Computed values

Calculations on Zn3Si2S7 [P42/mnm, tetragonal] with DFT (r2SCAN) yield a mean atomic volume of 21.4 Å^3/atom.
With r2SCAN+rVV10, we obtain for NaBa2LaTe4 [I-42d, tetragonal] (no spin) a mean atomic volume of 36.7 Å^3/atom.